Simulation summary

Crystal	Case	Method	Remark	Result
amorphous In-Zn oxide (In:Zn = 1:3)	In atom (bonded to 5 O and 1 H; to 6 O without the defect; 1.93 Å from the defect) at an O vacancy holding one H (charge +1; as H on metal; the missing O was bonded to 2 In and 2 Zn; nearest metals In at 2.1 Å, Zn at 2.2 Å, In at 2.5 Å, Zn at 2.7 Å and Zn at 2.7 Å)	LAK on r2SCAN geometries	such values missed their lab check, which had only other elements; a learned potential made the glass	quadrupole coupling C_Q of ¹¹⁵In 138 MHz
pair of neutral Ca and Sr atoms in vacuum	zero of energy at infinitely separated atoms, lowest electronic state obtained	scalar-relativistic Hartree-Fock	not checked against measurements	interaction energy (2 Å apart) 8.078 eV; interaction energy (2.2 Å apart) 5.292 eV; interaction energy (2.4 Å apart) 3.672 eV; interaction energy (2.6 Å apart) 2.611 eV; interaction energy (2.8 Å apart) 1.779 eV; interaction energy (3 Å apart) 1.189 eV